Calculated properties

compound, case, theory, remark, thermodynamic transition level ε(-1/-2) relative to the 4H-SiC valence band maximum [eV]
C_i near the SiO2/4H-SiC(1-100) interface, "in a-SiO2, 5.7 Å from interface 1, bonded to 1 O + 1 Si for q = +2 and 1 O + 2 Si for q = -2", TASK, one site in one model; one charge is only metastable; includes a wider rearrangement of the stack; the defect moves or rebonds away from this site; the same calculation in HSE06 missed its lab check, 3.95